{"formula": "tetragonal Ni9Zn2Sn", "sg": "P4/mmm", "xc": "r2SCAN", "bulk resistivity times mean free path along the axis where the product is largest [×10⁻¹⁶ Ω m²]": 18.2, "current spin polarization [%]": 31}
{"formula": "In3SbTe2", "sg": "Immm", "xc": "r2SCAN+rVV10", "bulk resistivity times mean free path along the axis where the product is largest [×10⁻¹⁶ Ω m²]": 19.7}
{"formula": "Pd3Cu2Ag3", "sg": "Immm", "xc": "r2SCAN", "bulk resistivity times mean free path along the axis where the product is largest [×10⁻¹⁶ Ω m²]": 17.5}
{"formula": "BiNb3Te3", "sg": "P63/m", "xc": "r2SCAN+rVV10", "bulk resistivity times mean free path along the axis where the product is largest [×10⁻¹⁶ Ω m²]": 121}
{"formula": "tetragonal La2Pd3ZnSb4", "sg": "P-4m2", "xc": "r2SCAN", "bulk resistivity times mean free path along the axis where the product is largest [×10⁻¹⁶ Ω m²]": 94.2}
{"formula": "orthorhombic ErPtSi", "sg": "Pnma", "xc": "r2SCAN", "bulk resistivity times mean free path along the axis where the product is largest [×10⁻¹⁶ Ω m²]": 23.7}
{"formula": "orthorhombic Mo2NiPd6", "sg": "Fmmm", "xc": "r2SCAN", "bulk resistivity times mean free path along the axis where the product is largest [×10⁻¹⁶ Ω m²]": 16.3, "current spin polarization [%]": 17}
{"formula": "rhombohedral CaYbPBr", "sg": "R3m", "xc": "r2SCAN+rVV10", "bulk resistivity times mean free path along the axis where the product is largest [×10⁻¹⁶ Ω m²]": 234}
{"formula": "orthorhombic MgRhCu", "sg": "Imma", "xc": "r2SCAN", "bulk resistivity times mean free path along the axis where the product is largest [×10⁻¹⁶ Ω m²]": 13.1}
{"formula": "La2HfIr4Si3", "sg": "P-4m2", "xc": "r2SCAN", "bulk resistivity times mean free path along the axis where the product is largest [×10⁻¹⁶ Ω m²]": 40.9}
{"formula": "Cs2Li2VTe4", "sg": "C222", "xc": "r2SCAN+rVV10", "bulk resistivity times mean free path along the axis where the product is largest [×10⁻¹⁶ Ω m²]": 528, "current spin polarization [%]": 100}
{"formula": "tetragonal MgIr2Ga", "sg": "P4/mmm", "xc": "r2SCAN", "bulk resistivity times mean free path along the axis where the product is largest [×10⁻¹⁶ Ω m²]": 13.1}